Simulation summary

Compound & Symmetry & Functional & Result \\
\hline
C₁₄H₁₀N₈S₂ & #2 & r2SCAN+rVV10 & volume 10.7 Å³ per atom \\
SnIn₂Au₃ & #11 & r²SCAN & electrons per atom (filled shells, Sn 5s) 1.7; band centre from the Fermi level (filled shells, Sn 5s) -7.05 eV; electrons per atom (filled shells, Sn 5p) 2.5; band centre from the Fermi level (filled shells, Sn 5p) -3.57 eV \\
CaCu3O4 & Pm-3n & r²SCAN & electrons per atom (filled shells, Cu 3d) 9.3; band centre from the valence band top (filled shells, Cu 3d) -3.18 eV; electrons per atom (filled shells, O 2p) 5.2; band centre from the valence band top (filled shells, O 2p) -3.98 eV \\
Fe₄MgCu₃O₁₂ & #204 & r2SCAN+U & nearest neighbours (Cu–O) 1.86 Å; nearest neighbours (Fe–O) 1.97 Å; nearest neighbours (Mg–O) 2.57 Å \\
Ga₁₁NiLa & #12 & r²SCAN & unscreened plasma energy of free electrons 5.47 eV; least unscreened plasma energy over polarisations 4.94 eV; lowest plasmon 13.76 eV; plasmonic quality −ε1/ε2 at 633 nm 0.71; sunlight absorbed by an opaque piece 23 %; daylight through a 10 nm film 11 % \\
AlTa₃P₆O₂₄ & #146 & r2SCAN shifted to the HSE06 gap & refractive index at 589 nm (across c) 1.73; refractive index at 589 nm (along c) 1.72 \\
Mo₃WTa₄ & #47 & r²SCAN & plasma frequency 7.50 eV; rms Fermi velocity 7.51 ×10⁵ m/s; resistivity times mean free path 7.28 ×10⁻¹⁶ Ω m²; lowest plasma frequency 7.01 eV; highest plasma frequency 7.90 eV; resistivity times mean free path along best axis 6.48 ×10⁻¹⁶ Ω m² \\
ScPdCuSn & F-43m & r²SCAN & shear modulus 31.6 GPa; Young's modulus 87.5 GPa; Poisson ratio 0.38; density 8.20 g/cm³; hydrostatic bulk modulus 124 GPa; universal anisotropy index 6.0 \\
NiSi₂ & #64 & r²SCAN & electrons per atom (filled shells, Ni 3d) 8.9; band centre from the Fermi level (filled shells, Ni 3d) -3.80 eV; electrons per atom (filled shells, Si 3p) 2.8; band centre from the Fermi level (filled shells, Si 3p) -5.47 eV \\
Au₂KF₇ & #15 & r2SCAN with spin–orbit coupling & r2SCAN gap with the coupling 2.33 eV \\
RuNiP₄ & #10 & r²SCAN & absorption of a small sphere in water (400 to 700 nm) 7.4 μm²/μm³; absorption of a small sphere in water (700 to 1350 nm) 3.5 μm²/μm³ \\
Ga₂CsP₅O₁₆ & #7 & r²SCAN & mean electron effective mass 0.53 electron masses \\